Within DFT (r2SCAN), Au8Al2Si [Immm] is found to have a 450 nm reflectance of 61 %, a 550 nm reflectance of 64 %, a 633 nm reflectance of 66 % and a 650 nm reflectance of 66 %.
Within DFT (r2SCAN), Y3AgC [Pnma] is found to have a distance between the nearest yttrium and carbon atoms of 2.41 Å and a distance between the nearest yttrium and silver atoms of 3.03 Å.
Within r2SCAN+rVV10, Rb2TlPaBr8 [P2/m] is found to have an electric field gradient (EFG) Vzz at rubidium nuclei of 4.58 ×10²¹ V/m², an asymmetry parameter η of the Rb EFG tensor of 0.44, an absolute value of the nuclear quadrupole coupling constant of rubidium of 14.8 MHz, a highest NQR transition frequency for Rb of 7.62 MHz, an electric field gradient (EFG) Vzz at thallium nuclei of -28.3 ×10²¹ V/m² and an asymmetry parameter η of the Tl EFG tensor of 0.17.
Tl2CaCdF6 [P4/mmm] was studied in DFT (r2SCAN), where its m* of holes parallel to the (001) plane equals 0.70 m_e.
Within DFT (r2SCAN), PdAuZn2 [Fm-3m] is found to have an elastic stiffness C11 of 153 GPa, an elastic stiffness C12 of 147 GPa and an elastic stiffness C44 of 69.3 GPa.
Within r2SCAN + SOC, C13H9AgN4O3 [Cc] is found to have a valence-band spin splitting of 0.00 meV and a conduction-band spin splitting of 0.00 meV.
Within r2SCAN+U, CaCoF4 [I4/mcm] is found to have an in-plane electron effective mass m*ab of 2.6 m_e and an electron effective mass along c of 4.1 m_e.
Cu5Au2Ga2 [P-1] was studied in DFT (r2SCAN), where its 450 nm reflectance equals 61 %, its 550 nm reflectance equals 68 %, its 633 nm reflectance equals 70 % and its 650 nm reflectance equals 71 %.